DFT results

* cubic Y<sub>2</sub>O<sub>3</sub>, substitutional Ti on the Y site, charge +2, spin 1/2, on the Y site with 6 O at a mean 2.28 Å, about C1 symmetry, nucleus: Y with 6 O at 2.21 to 2.39 Å, 2.32 Å from the atom with the most spin: r2SCAN on HSE06 geometries (remark: the isotropic part lacks core polarization) isotropic ⁸⁹Y hyperfine coupling a 6.14 MHz, axial ⁸⁹Y hyperfine coupling b (A∥ = a + 2b) -0.18 MHz
* Rh(111) (clean), loss peak (mostly the C-H stretch of CH3 bonded to C; the higher in wavenumber of 2 such) in the infrared difference spectrum (after less before, reacting groups only, field normal to the surface, 20 cm-1 line width) of the step Et* + H* → C2H6 (earlier: C2H6 dissociates at a bond to H), 1.0 nm² surface cell: r2SCAN+rVV10 (remark: not checked against measurements; the product may have lower forms) infrared intensity lost (per cell, as that of one line of the same height) 9.9 km/mol
* pristine In<sub>0.5</sub>Ga<sub>0.5</sub>As(110), Cl atom (in ClH2Si; bonded to Si) of reacted SiH2Cl2 (split into ClH2Si (on As) and Cl (on Ga)), areal coverage of 0.69 per square nanometer: r2SCAN on r2SCAN+rVV10 geometries (remark: the alloy is an ordered stand-in; other products may be lower) Bader charge of Cl (ground state) -0.76 e, Bader charge of Cl (with the core hole, counting its charge) -0.04 e, adsorbate's gain of Bader electrons with the core hole (which overstates the charge transfer) 0.44
* hafnon (HfSiO<sub>4</sub>), Si antisite on the Hf site, total magnetic moment 1 μB for q = -1 and 0 μB for q = -2: HSE transition level above valence band (-1/-2) 5.38 eV, transition level below conduction band (-1/-2) 1.86 eV
* C (space group Fd-3m, No. 227), cleavage along a (111) plane decorated with Li interstitials, 4.56 Li atoms/nm² (1 per 4 primitive surface cells), charge-neutral supercell, cleaved between atomic layers 1.54 Å apart: r²SCAN (remark: not checked against measurements; may depend on the slab's thickness; less certain, as the guest may lift the face's reconstruction) change in the relaxed work of separation per Li atom (its segregation energy from the crystal to the new surface, negative if it embrittles) -8.16 eV, relative change in the relaxed work of separation (from the pure crystal's) -77.2 %, relaxed work of separation (both faces together) 1.757 J/m²
* AlAs (F-43m) with Se on 3.12% of the As sites (6.8×10²⁰ cm⁻³), periodic array of neutral dopants, at the undoped r2SCAN lattice, no spin-orbit coupling: r²SCAN (remark: the same calculation in HSE06 missed its lab check) Fermi level above the valence band edge 2.139 eV, optical effective mass of the electrons 0.411 m_e, unscreened plasma energy 1.51 eV
* amorphous In-Ga-Zn-O (In:Ga:Zn = 1:3:6), Zn atom (neighbours O at 1.86 and 1.86 Å; H at 1.58 Å; nearest metal Zn at 2.99 Å; 1.58 Å from the defect) at an O vacancy holding one H (charge +1; as H on metal; the missing O was bonded to 1 Ga and 3 Zn; nearest metals Zn at 1.7 Å, Zn at 2.1 Å, Ga at 2.7 Å, Zn at 2.7 Å and Ga at 3.5 Å): r²SCAN (remark: not checked against measurements; a learned potential made the glass; without the cell's charged background, about 0.2 eV higher per unit of positive charge; with the core hole its sign may differ) initial-state Zn 1s binding-energy shift (relative to its element's mean in the defect-free film) 1.09 eV, initial-state Zn 1s binding-energy shift (relative to the same atom without the defect) 0.42 eV
* amorphous In-Ga-Zn-O (In:Ga:Zn = 4:1:1), In atom (neighbours O at 2.03, 2.09, 2.10, 2.20 and 2.27 Å; nearest metal Zn at 3.08 Å; 2.49 Å from the defect) at interstitial H (charge +1; as a hydroxyl; nearest metals In at 2.5 Å, In at 2.5 Å, In at 2.8 Å, In at 3.0 Å and In at 3.3 Å): r²SCAN (remark: such values missed their lab check, which had only other elements; a learned potential made the glass) quadrupole coupling C_Q of ¹¹⁵In -206 MHz, field-gradient asymmetry η 0.57